First-principles data

- Cu2InGaSe4 [I-4]: DFT (PBE) lattice constant a 5.781 Å, lattice constant c 11.55 Å
- chloromagnesite (MgCl2), (0001) biaxial strain, ε∥ = +2%: PBE+D3(BJ) lattice constant a 3.689 Å, lattice constant c 17.33 Å [measured: unstrained MgCl2 (chloromagnesite, R-3m): a = 3.632, c = 17.795 Å (298 K, X-ray diffraction)]
- β-HGaO2 [Pmn21]: DFT (r2SCAN) lattice constant a 2.967 Å, lattice constant b 4.337 Å, lattice constant c 4.907 Å
- TaNbN2 [P31m]: DFT (PBE) lattice constant a 5.232 Å, lattice constant c 5.839 Å
- CSi4 [C2/m], P-on-Si substitution (site 1 of 4), doped with 6.25% phosphorus: DFT (PBE) lattice constant a 7.267 Å, lattice constant b 2.559 Å, lattice constant c 16.29 Å, mean distance from the doped site to its nearest neighbour 1.847 Å, change in volume per atom 5.839 %
- In2GaPAs2 [P3m1]: DFT (PBE) lattice constant a 4.217 Å, lattice constant c 10.38 Å
- TiSnS2Se2 [P3m1], Bi-on-Sn substitution, substitution level 1/4: PBE+D3(BJ) lattice constant a 3.620 Å, lattice constant c 11.77 Å, mean distance from the doped site to its 6 nearest neighbours 2.696 Å, change in volume per atom 1.291 %
- CdZn3O4 [P3m1]: DFT (r2SCAN) lattice constant a 3.299 Å, lattice constant c 21.76 Å